{"compound": "BiCr8Mo7F48", "space_group": "R-3, rhombohedral", "method": "r2SCAN+U", "elastic shear modulus [GPa]": 29, "Young's modulus of elasticity [GPa]": 67}
{"compound": "Sc2TiN", "space_group": "Immm, orthorhombic", "method": "r2SCAN", "elastic shear modulus [GPa]": 52, "Young's modulus of elasticity [GPa]": 133}
{"compound": "Cu3Au-type TiIr3", "method": "r2SCAN", "elastic shear modulus [GPa]": 182, "Young's modulus of elasticity [GPa]": 459}
{"compound": "Zn3WO6", "space_group": "R3", "method": "r2SCAN", "elastic shear modulus [GPa]": 47, "Young's modulus of elasticity [GPa]": 128}
{"compound": "MgIn2GeN4", "space_group": "I-42m, tetragonal", "method": "r2SCAN", "elastic shear modulus [GPa]": 70, "Young's modulus of elasticity [GPa]": 181}
{"compound": "KGd(CO3)2", "space_group": "C2/c", "method": "r2SCAN+rVV10", "elastic shear modulus [GPa]": 26, "Young's modulus of elasticity [GPa]": 67}
{"compound": "ScCo47Ga16", "space_group": "Fmm2, orthorhombic", "method": "r2SCAN", "elastic shear modulus [GPa]": 87, "Young's modulus of elasticity [GPa]": 224}
{"compound": "olivine-type NaHoGeO4", "method": "r2SCAN", "elastic shear modulus [GPa]": 51, "Young's modulus of elasticity [GPa]": 130}